Pm-3m HoTl(110) on P4/nmm Ba2OTe(001) | r²SCAN+rVV10 (remark: this method failed a lab check: work of separation) | ideal work of separation (W_sep): 0.65 J m⁻²
Co3W on a zirconia substrate | r2SCAN (remark: a learned potential made the glass; this method failed a lab check: effective work function on HfO₂) | effective workfunction Φ_eff: 4.363 eV
P-3m1 Ho2O2Se(01-11) on P4/nmm SnO(001) | r²SCAN+rVV10 with HSE06 band edges (remark: 4f levels left out) | ΔEv (Ho2O2Se relative to SnO): -0.55 eV | ΔEc (Ho2O2Se relative to SnO): 2.17 eV
cubic gallium phosphide (110)/cubic indium arsenide (110) | r²SCAN+rVV10 with HSE06 band edges | ΔEv (GaP relative to InAs): -0.26 eV | ΔEc (GaP relative to InAs): 1.66 eV
tantalum disilicide–aluminum phosphide (001) interface | r2SCAN | interfacial energy: 1.68 J m⁻²
NiAl(110) on HfC(110) (rock salt structure) | r²SCAN+rVV10 | interfacial spacing d: 2.07 Å
Ta3Sn–F-terminated diamond(111) interface | r²SCAN with HSE06 band edges (remark: this method failed its lab check) | n-type Schottky barrier height: 0.84 eV | p-type Schottky barrier height: 4.45 eV
cubic HfMo2(111) on cubic indium antimonide (111)A | r²SCAN+rVV10 (remark: this method failed a lab check: work of separation) | ideal work of separation (W_sep): 3.05 J m⁻²